## rock-salt GaN in Fm-3m, (110) surface, 10.5 Å film
HSE06 results
electron affinity χ: 4.40 eV
observed: GaN (P63mc): electron affinity 4.1 eV

## Cs2SbOF5(1 0 0) surface in I4mm, t_film = 12.6 Å
r2SCAN+D3(BJ) results
electron affinity χ: 2.43 eV

## SrBe2P2(1 0 0) surface in I4/mmm, t_film = 9.1 Å
r2SCAN results
electron affinity χ: 3.71 eV

## Hg2InSe(0 1 0) surface in C2/m, t_film = 10.2 Å
vdW-DF2 results
electron affinity χ: 3.91 eV

## Hg2SeTe(0 1 0) surface in Pmn21, t_film = 9.0 Å
HSE06 results
electron affinity χ: 4.29 eV

## Ca3CrN3(0 0 1) surface in Cmcm, t_film = 5.0 Å
HSE06 results
electron affinity χ: 2.18 eV

## wolframite-type gallium tantalate(0 0 1) surface in P2/c, t_film = 5.0 Å
r2SCAN results
electron affinity χ: 3.89 eV

## Bi2Sb2Se3Te3, neutral bismuth on the tellurium site (BiTe) (3-fold site) in a sheet, calculated in a cell of 20 atoms
TASK results
remark: doubtful
electron affinity χ: 4.71 eV